Simulation summary

r²SCAN predicts that NaEuCu2F8 in I422 (at 300 K) has a heat-carrier mean free path (median) of 17 nm, a median heat-carrier speed of 2.3 km/s and a median relaxation time of heat-carrying phonons of 6.5 ps.